Calculated properties

We ran HISS on L12 Rh3V (+2.4% [001] uniaxial strain, lateral dimensions fixed) and found that its computed band gap is 0.00 eV.
We ran PET-OMat-S (machine-learned potential) on LiK2Sb (R3m) and found that its volume is 35.5 Å³/atom.
We ran GGA-PBEsol on Sc2NbZn (P4/mmm) (-3.6% biaxial strain in the (100) plane) (remark: without LO-TO splitting) and found that its top optical phonon is 248 cm-1.
When Al6GaP7 (R3m) is calculated with PET-OMat-S (machine-learned potential) (remark: without LO-TO splitting), the top optical phonon is 469 cm-1.
When MgCaSe2 (R3m) is calculated with vdW-DF-C09, the lowest optical phonon at the zone centre (negative if imaginary) is 105.7 cm⁻¹.
We ran r2SCAN+D3(BJ) on ordered Cs1.5Rb0.5N3Cl (P4) (remark: doubtful: it includes the strain energy of another functional's geometry) and found that its energy of formation is -0.92 eV/atom.
When RhIr3 (P4/mmm) is calculated with HSE06, the volume is 13.9 Å³/atom.
We ran LDA on CoAgB (P4/nmm) and found that its volume is 10.8 Å³/atom.
When GeSe2 (P63mc) (-4.5% biaxial strain parallel to (0001), zero out-of-plane strain) is calculated with HSE06, the density of states within about 0.2 eV of the Fermi level is 0.109 states/eV per atom.
When Mg4ZnCdS6 (C2/m) (at 5 GPa) is calculated with r²SCAN (remark: without LO-TO splitting), the top optical phonon is 401 cm-1.
When Al3Rh2Mn (P4/mmm) (with the lattice vectors of MnCo2Al3) is calculated with GGA-PBEsol, the net moment is 0.24 μB/atom.
When Sc2S3 (R-3) (at 1 GPa) is calculated with r²SCAN, the lowest optical phonon at the zone centre (negative if imaginary) is 131.4 cm⁻¹, the mean electronic relative permittivity is 7.029, the long-wavelength refractive index (mean over directions) is 2.651 and the birefringence (extraordinary less ordinary index) is -0.121.